With DFT-r2SCAN, we obtain for Cu substituting for Ni in NiAl3 (Pmmm) (1 in 8) a unit cell dimension a of 2.771 Å, a b-axis lattice constant of 3.681 Å, a length of lattice vector c of 5.435 Å, a ⟨dNN⟩ (dopant site, 12-fold coordination) of 2.692 Å and a relative change in volume per atom of 0.779 %.

With DFT (LDA), we obtain for a (101) slab of U₂SbN₂ (I4/mmm, #139) (3.6 Å thick film) a density of states N(E) averaged over approximately EF ± 0.2 eV of 2.652 states/eV per atom, a spin polarisation near the Fermi level of 98.96 % and a max. atomic spin moment ms of 1.146 Bohr magnetons.